Computed values

| formula | case | method | remark | result |
|---|---|---|---|---|
| bare (001) surface of the monoclinic polymorph of WO3 | ordered monolayer of the alcohol C8H18O (R-OH → RO* + H*, R = octyl, H* on a surface anion) | rev-vdW-DF2 | this kind of calculation missed its lab check; at one density or more, protons moved, so the layer isn't quite the equation's product | packing density with the lowest energy per molecule (out of 1.84 and 3.69) 3.69 molecules/nm² |
| bare Mo(110) | ordered monolayer of the phosphonic acid C4H11O3P (R-PO(OH)2 → RPO3* + H2, R = butyl) | optB88-vdW on rev-vdW-DF2 geometries | this kind of calculation missed its lab check | packing density with the lowest energy per molecule (out of 3.58, 4.09 and 4.77) 3.58 molecules/nm² |
| bare α-Al2O3(0001) | ordered monolayer of the phosphonic acid C10H6F17O3P (R-PO(OH)2 → RPO3H* + H*, R = 1H,1H,2H,2H-perfluorodecyl, H* on a surface anion) | optB88-vdW on rev-vdW-DF2 geometries | this kind of calculation missed its lab check; at one density or more, protons moved, so the layer isn't quite the equation's product; at one density or more, includes a rearrangement of the surface | packing density with the lowest energy per molecule (out of 2.04, 2.56 and 3.41) 2.56 molecules/nm² |
| bare Ru(0001) substrate | ordered monolayer of the carboxylic acid C7H6O2 (R-COOH → RCOO* + ½ H2, R = phenyl) | optB88-vdW on rev-vdW-DF2 geometries | this kind of calculation missed its lab check | packing density with the lowest energy per molecule (out of 3.17, 3.97 and 4.54) 3.97 molecules/nm² |
| TiO2 (anatase, (101) surface, no adsorbates) | ordered monolayer of the sulfonic acid C12H26O3S (R-SO3H → RSO3* + H*, R = dodecyl, H* on a surface anion) | r²SCAN+rVV10 on rev-vdW-DF2 geometries | this kind of calculation missed its lab check | packing density with the lowest energy per molecule (out of 2.58, 3.45 and 5.17) 2.58 molecules/nm² |
| bare (-111) surface of the monoclinic polymorph of HfO2 | ordered monolayer of the phosphonic acid C18H39O3P (R-PO(OH)2 → RPO3H* + H*, R = octadecyl, H* on a surface anion) | rev-vdW-DF2 | this kind of calculation missed its lab check; at one density or more, a proton has passed between the heads, so the equation gives their average form; at one density or more, protons moved, so the layer isn't quite the equation's product | packing density with the lowest energy per molecule (out of 2.29 and 4.58) 2.29 molecules/nm² |
| unfunctionalized Cu2O(111) | ordered monolayer of the carboxylic acid C19H38O2 (R-COOH → RCOO* + H*, R = octadecyl, H* on a surface anion) | rev-vdW-DF2 | this kind of calculation missed its lab check; a non-stoichiometric surface may be more stable; at one density or more, not every molecule is bonded to the surface; at one density or more, protons moved, so the layer isn't quite the equation's product; at one density or more, includes a rearrangement of the surface | packing density with the lowest energy per molecule (out of 3.23 and 4.84) 3.23 molecules/nm² |
| bare Cu(100) substrate | ordered monolayer of the phosphonic acid C12H27O3P (R-PO(OH)2 → RPO3H* + ½ H2, R = dodecyl) | BEEF-vdW on rev-vdW-DF2 geometries | this kind of calculation missed its lab check; at one density or more, a proton has passed between the heads, so the equation gives their average form | packing density with the lowest energy per molecule (out of 3.94, 4.51 and 5.26) 4.51 molecules/nm² |
| bare TiN(100) | ordered monolayer of the phosphonic acid C12H27O3P (R-PO(OH)2 → RPO3H* + ½ H2, R = dodecyl) | rev-vdW-DF2 | this kind of calculation missed its lab check | packing density with the lowest energy per molecule (out of 3.2, 3.74 and 4.48) 4.48 molecules/nm² |
| bare Co(0001) substrate | ordered monolayer of the sulfonic acid C8H18O3S (R-SO3H → RSO3* + ½ H2, R = octyl) | BEEF-vdW on rev-vdW-DF2 geometries | this kind of calculation missed its lab check | packing density with the lowest energy per molecule (out of 3.17, 3.81 and 4.76) 3.17 molecules/nm² |
| bare W(110) substrate | ordered monolayer of the sulfonic acid C12H26O3S (R-SO3H → RSO3* + ½ H2, R = dodecyl) | BEEF-vdW on rev-vdW-DF2 geometries | this kind of calculation missed its lab check | packing density with the lowest energy per molecule (out of 3.54, 4.04 and 4.72) 4.04 molecules/nm² |
| OH-terminated α-quartz SiO2(0001) with 9.7 geminal OH groups per nm² | ordered monolayer of the aminosilane C6H17NSi (O-H* + R-SiMe2(NMe2) → O-SiMe2R* + HNMe2, R = ethyl) | optB88-vdW on rev-vdW-DF2 geometries | this kind of calculation missed its lab check | packing density with the lowest energy per molecule (out of 1.95, 2.44 and 3.25) 1.95 molecules/nm² |
| bare (-111) surface of the monoclinic polymorph of ZrO2 | ordered monolayer of the sulfonic acid C8H18O3S (R-SO3H → RSO3* + H*, R = octyl, H* on a surface anion) | BEEF-vdW on rev-vdW-DF2 geometries | this kind of calculation missed its lab check | packing density with the lowest energy per molecule (out of 2.25 and 4.51) 2.25 molecules/nm² |
| (111) face of Si with one Si–H bond per top-layer atom | ordered monolayer of the alkene C20H40 (Si-H* + R-CH=CH2 → Si-CH2CH2R*, R = octadecyl) | BEEF-vdW on rev-vdW-DF2 geometries | this kind of calculation missed its lab check | packing density with the lowest energy per molecule (out of 3.13, 3.91 and 5.21) 3.13 molecules/nm² |